DFT results

## TiN(001) on top of litharge-type PbO(001)
r2SCAN+rVV10 results
spacing: 3.19 Å